First-principles data

Within r2SCAN+rVV10//rev-vdW-DF2, Ti(CH$_{3}$C(CH$_{2}$)CH$_{3}$)Cl$_{3}$* dissociation to TiCl$_{3}$* and CH$_{3}$C(CH$_{2}$)CH$_{3}$* on Al-terminated Al$_{3}$Ti(110) (remark: this method puts whole depositions too far uphill; may include the slab's own magnetism) is found to have a ΔE of reaction with adsorbates at infinite separation of 0.10 eV. Within RPBE//rev-vdW-DF2, MoOCl* → MoCl* + O* on the Si-terminated tetragonal MoSi$_{2}$(112) surface (remark: this method puts whole depositions too far uphill) is found to have a ΔE of reaction with adsorbates at infinite separation of -0.03 eV. Within RPBE//rev-vdW-DF2, the step IrH* + H* ⟶ H$_{2}$* + Ir* on the Ir(111) slab (remark: this method puts whole depositions too far uphill) is found to have a ΔE of reaction with adsorbates at infinite separation of 0.89 eV. the reaction RhCp(CO)2* → Rh(cyclo[CCHCHCHCH])(CO)2* + H* on Rh(111) was studied in RPBE//rev-vdW-DF2 (remark: this method puts whole depositions too far uphill; a ligand is bound by another atom than usual), where its ΔE of reaction with adsorbates at infinite separation equals -0.12 eV. Within rev-vdW-DF2, the MoO$_{2}$(NH$_{3}$)Br$_{2}$(ad) → MoO$_{2}$(HBr)(NH$_{2}$)Br(ad) step on the Mo/N termination of β-Mo$_{2}$N(001) (remark: this method puts whole depositions too far uphill) is found to have a ΔE of reaction with adsorbates at infinite separation of 1.36 eV. the elementary step Ru(acac)2* + O* → Ru(CH$_{3}$C(O)CHC(CH$_{2}$)O)(acac)* + OH* over Ru(10$\bar{1}$1) (acac: acetylacetonate) was studied in optB88-vdW//rev-vdW-DF2 (remark: this method puts whole depositions too far uphill), where its ΔE of reaction with adsorbates at infinite separation equals -0.12 eV. Within RPBE//r2SCAN+rVV10, the etch step *Ti + *OH + HBr(g) → *Ti-Br + H2O(g) (HBr turning OH into H2O; once the site has reacted with 1 HBr) on clean rutile TiO$_{2}$(110) surface (1.15 nm² cell) (remark: not checked against measurements; sensitive to the slab's thickness) is found to have an overall reaction energy, separated reactants to separated products of 0.35 eV, an E$_{rxn}$ at the best site found, isolated reactants to isolated products of 0.36 eV and a reaction energy before product desorption, relative to the separated reactants of -0.49 eV. Within optB88-vdW//rev-vdW-DF2, the reaction Sc(CH3NCH2)(N(CH3)2)* → Sc(N(CH3)2)* + CH3NCH2* on Al/Sc-terminated Al3Sc(111) (remark: this method puts whole depositions too far uphill) is found to have a ΔE of reaction with adsorbates at infinite separation of 0.24 eV. The etch step (*Si)2(*SiF)Si• + SF6(g) → (*Si)2(*SiF)SiF + SF5(g) (the dangling bond taking F from SF6) on Si(100)-(2×1):F with one F on each dimer atom (1.18 nm² cell) was studied in RPBE//r2SCAN+rVV10 (remark: not checked against measurements; its electronic state is in doubt), where its reaction energy before product desorption, relative to the separated reactants equals -1.37 eV and its desorption energy of the product molecule equals -0.27 eV. The reaction O-H* + MoO2Cl2 → O-MoO2Cl* + HCl at a full inhibitor layer of ethanethiol (bound by EtSH + OH* → C2H5S* + H2O; 4.5 per nm²) on a-Al$_{2}$O$_{3}$ slab with 7.2 surface OH per nm² (1.11 nm² cell) was studied in r2SCAN+rVV10 (remark: not checked against measurements; one patch of a glass that a learned potential made; the separated products may be too high; the slab has a lower form), where its overall reaction energy, separated reactants to separated products equals 0.00 eV. Within RPBE//rev-vdW-DF2, the decomposition of surface-bound CH$_{2}$NH$_{2}$ to surface-bound CH$_{2}$NH and hydrogen adatom on Ni(111) (remark: not checked against measurements) is found to have a ΔE of reaction with adsorbates at infinite separation of 0.21 eV. The etch step (*O)3Si(OH) + HCl(g) → (*O)2SiCl(OH) + *OH (HCl breaking the Si-O back bond) on amorphous SiO2 with 1.4 free OH per nm² (at the Si that starts bonded to O at 1.62, O at 1.64, O at 1.64 and O at 1.66 Å, whose 1.66 Å bond breaks, 1.45 nm² cell) was studied in rev-vdW-DF2//r2SCAN+rVV10 (remark: not checked against measurements; one patch of a glass that a learned potential made; one site of one small amorphous model; other bonds change too; the surface is metastable, as it has a lower form), where its product energy relative to the separated reactants equals -1.33 eV.